Calculated properties

crystal & case & theory & remark & packing density with the lowest energy per molecule (out of 1.95, 2.44 and 3.25) [molecules/nm²] \\
\hline
α-quartz SiO2(0001) with 9.7 geminal silanols per nm² & ordered monolayer of the aminosilane C16H34F3NSi (O-H* + R-SiMe2(NMe2) → O-SiMe2R* + HNMe2, R = 12,12,12-trifluorododecyl) & rev-vdW-DF2 & this kind of calculation missed its lab check & 1.95 \\